| crystal | space group | system | method | remark | result |
|---|---|---|---|---|---|
| orthorhombic HgCd3STe3 | Amm2, orthorhombic | - | Stillinger-Weber (force field) | - | lowest optical phonon at the zone centre (negative if imaginary) 52.45 cm⁻¹ |
| trigonal Cd3Be3S2Se4 | P3m1, trigonal | - | r2SCAN | - | theoretical smallest direct gap 1.592 eV |
| monoclinic ZnCdHg3STe4 | Cm, monoclinic | - | r2SCAN+D3(BJ)-ATM | - | formation energy -0.34 eV per atom |
| MgGa5 | R32 | - | r2SCAN | - | volume 18.1 Å³ per atom |
| orthorhombic Zr2CSi | Pmn2_1, orthorhombic | - | LDA | - | formation energy -0.56 eV per atom |
| trigonal BaCdBiH | P3m1, trigonal | - | MACE-MPA-0 (machine-learned potential) | - | elastic constant C44 21.30 GPa; Poisson's ratio (Hill average) 0.279; longitudinal speed of sound in a polycrystal 2.801 km/s; transverse speed of sound in a polycrystal 1.552 km/s; elastic Debye temperature 170.2 K |
| monoclinic Sn2Pb2STe2Se | Pm, monoclinic | - | HSE06 | doubtful: it includes the strain energy of another functional's geometry | formation energy -0.39 eV per atom |
| orthorhombic Ta5Ru3 | Cmmm, orthorhombic | - | optB88-vdW | - | formation energy -0.32 eV per atom |
| orthorhombic Rb2Na2MgZn3P4 | Fmm2, orthorhombic | - | PBEsol | doubtful | static dielectric constant 15.3 |
| orthorhombic Pb3SnS2Se2 | Cmmm, orthorhombic | under 6 GPa pressure | HISS+SOC | - | volume 24.8 Å³ per atom |
| hexagonal BaCaTe2 | P6_3/mmc, hexagonal | - | PBEsol | without LO-TO splitting | highest zone-center phonon frequency 205 cm⁻¹ |
| SrPb2F6 | Immm | - | r2SCAN | - | mean electron effective mass 0.76 electron masses |
| Ti3Cu2NiGaAl2 | Amm2 | - | HSE06 | - | density of states within about 0.2 eV of the Fermi level 0.404 states/eV per atom |
| HfZr2GeO8 | Cmm2 | - | r2SCAN | - | density 6.548 g/cm³; mean distance to the nearest neighbour 1.985 Å; lattice constant a 6.700 Å; lattice constant b 6.715 Å; lattice constant c 6.330 Å; mean distance from the Zr site to its 6 nearest neighbours 2.101 Å |
| rhombohedral SiSn | R3m, rhombohedral | - | HSE06 | - | theoretical band gap 0.99 eV |
| Ti4IrPt | P4/mmm | - | HISS | - | volume 15.3 Å³ per atom |
| monoclinic Ba4SrAu2S7O | Cm, monoclinic | - | HSE06 | without LO-TO splitting | highest zone-center phonon frequency 496 cm⁻¹ |
| monoclinic PbSi4C3Ge2 | Cm, monoclinic | - | r2SCAN+rVV10 | - | density of states within about 0.2 eV of the Fermi level 0.098 states/eV per atom |
| monoclinic Sc2InAlN4 | C2/m, monoclinic | - | PBEsol | - | theoretical smallest direct gap 1.792 eV |
| orthorhombic silicon ditelluride | Ibam, orthorhombic | (001) biaxial strain, ε = -0.75% | vdW-DF-cx | without LO-TO splitting | highest zone-center phonon frequency 391 cm⁻¹ |
| 4H-Ge | P63/mmc | +1.2% biaxial strain in the (11-20) plane | PET-MAD-S 1.6 (machine-learned potential) | - | energy relative to the unstrained cell 2.553 meV/atom; mean in-plane stress, positive in tension 1.478 GPa |
| monoclinic Fe2CoPd3 | P2/m, monoclinic | - | LDA | - | density of states within about 0.2 eV of the Fermi level 0.885 states/eV per atom; spin polarisation near the Fermi level -66.29 %; largest spin moment on one atom 2.860 μB |
| YbPd2Si2 | I4/mmm | - | HSE06 | - | density of states within about 0.2 eV of the Fermi level 0.478 states/eV per atom |
| orthorhombic SrCa2O3 | Immm, orthorhombic | - | r2SCAN | - | hole mass (harmonic mean over directions) 1.248 m_e |
| tetragonal Sc4Zr2In2ON | I4/mmm, tetragonal | - | MS-PBEl | - | formation energy -1.20 eV per atom |
| orthorhombic Zr3Zn | Pmmm, orthorhombic | - | r2SCAN-L | - | volume 20.7 Å³ per atom |
| cubic Ba2AlAsO6 | Fm-3m, cubic | - | SevenNet-0 (machine-learned potential) | without LO-TO splitting | highest zone-center phonon frequency 647 cm⁻¹ |
| orthorhombic Rb2TlI3 | Immm, orthorhombic | - | PET-MAD-S 1.6 (machine-learned potential) | - | volume 48.2 Å³ per atom |
| monoclinic Ba2AuIn3 | Cm, monoclinic | under 2 GPa pressure | r2SCAN+SOC | - | density of states within about 0.2 eV of the Fermi level 0.671 states/eV per atom |
| SrTiNiAs2 | I-4m2 | - | SCAN+rVV10 | - | formation energy -0.98 eV per atom |
| orthorhombic Rb4IBr3F4 | Amm2, orthorhombic | - | HISS | - | hole mass (harmonic mean over directions) 1.727 m_e; shear modulus (Hill average) 6.37 GPa; Young's modulus (Hill average) 17.15 GPa; highest zone-centre vibration of the computed cell 307.6 cm⁻¹; energy of mixing from RbBrF and RbIF in the I4/mmm structure -7.855 meV/atom; Poisson's ratio (Hill average) 0.346 |
| orthorhombic VPd5 | Cmmm, orthorhombic | - | LAK | doubtful: it includes the strain energy of another functional's geometry | formation energy -0.13 eV per atom |